First-principles data

Formula  Symmetry  Theory  Bulk modulus B [GPa]
rhombohedral calcium lead bromide (CaPb₂Br₆)  R3̄m  rVV10  18
trigonal ordered Cs₁.₅Rb₀.₅NaAs  P3m1  PET-OMAD-S (machine-learned potential)  13
orthorhombic Pt-Zn compound PtZn₃  Pmm2  DFT-HSE06  131
trigonal TiCdSeO₆  P312  PET-OMAD-S+D3(BJ) (machine-learned potential)  134